Ag2CdSiS4 (Pmn21), (230) surface by DFT (r2SCAN) (remark: perhaps lowered by a distortion) -> surface energy 0.29 J/m²
Li2NiSi (331) surface (F-43m), treated as non-magnetic by DFT (r2SCAN) -> surface energy 1.03 J/m²
Ni3Pt4 (10-11) surface (R3) by DFT (PBEsol) -> surface energy 2.35 J/m²
La3AgN (010) surface (Cmcm) by DFT (r2SCAN) -> surface energy 0.84 J/m²
LaGeSe3 (P21/c), (10-2) surface by r2SCAN+rVV10 -> surface energy 0.49 J/m²
ilmenite nickel titanate (0001) surface by DFT (r2SCAN) -> surface energy 1.13 J/m²
Ca2InN (10-10) surface (P6_3/mmc) by DFT (r2SCAN) -> surface energy 0.52 J/m²
YSb15Br48 (021) surface (Cm) by r2SCAN+rVV10 -> surface energy 0.19 J/m²
KScSe4 (P4/nbm), (101) surface by r2SCAN+rVV10 -> surface energy 0.55 J/m²
Sc6As5Te (131) surface (C2/m) by r2SCAN+rVV10 -> surface energy 0.82 J/m²
Co9Ge4B2 (110) surface (I-42m) by RPBE -> surface energy 1.32 J/m²
Ti5VRh6 (P4/mmm), (111) surface by DFT (r2SCAN) -> surface energy 2.24 J/m²
Cu8Au2Si (51-1) surface (C2/m) by DFT (r2SCAN) -> surface energy 1.28 J/m²
GdPtZn2 (170) surface (Cmcm) by DFT (r2SCAN) -> surface energy 1.24 J/m²
Zr5Ir3 (P63/mcm), (0001) surface by DFT (r2SCAN) -> surface energy 1.70 J/m²
Ba2ReN3 (100) surface (Cmce) by DFT (r2SCAN) -> surface energy 0.37 J/m²
LiMgPdSb (F-43m), (111) surface by r2SCAN+rVV10 -> surface energy 0.80 J/m²
Sc6Pd7Al16 (111) surface (Fm-3m) by r2SCAN+rVV10 -> surface energy 1.64 J/m²
Pd5Si (110) surface (C2/m) by DFT (r2SCAN) -> surface energy 1.48 J/m²
sigma-phase Nb2Pt (210) surface by DFT (r2SCAN) -> surface energy 2.59 J/m²
Ni5ZnGa2 (110) surface (Cmmm), treated as non-magnetic by DFT (r2SCAN) -> surface energy 1.97 J/m²
AgGaTe2 (P-4m2), (112) surface by r2SCAN+rVV10 -> surface energy 0.36 J/m²
Nb5Ga4 (11-22) surface (P6_3/mcm) by DFT (r2SCAN) -> surface energy 2.09 J/m²
L21 ScPd2In (211) surface by DFT (r2SCAN) -> surface energy 1.43 J/m²
orthorhombic lead(II) oxide (100) surface by r2SCAN+rVV10 -> surface energy 0.19 J/m²
RbPt4Ge4 (110) surface (I4/m) by DFT (r2SCAN) -> surface energy 0.77 J/m²
CrTe16Se7O56 (10-1) surface (Cm), treated as non-magnetic by r2SCAN+rVV10 -> surface energy 0.72 J/m²
Ti3NbAl2 (11-21) surface (P-3m1) by DFT (r2SCAN) -> surface energy 2.39 J/m²
Ti2Pt3 (110) surface (Cmcm) by DFT (r2SCAN) -> surface energy 1.89 J/m²
NaMoN2 (Pbca), (100) surface by DFT (r2SCAN) -> surface energy 0.78 J/m²
VCrGeC (0001) surface (P-3m1) by DFT (r2SCAN) -> surface energy 1.96 J/m²
Ti4GeN3 (10-10) surface (P6_3/mmc) by DFT (r2SCAN) -> surface energy 1.76 J/m²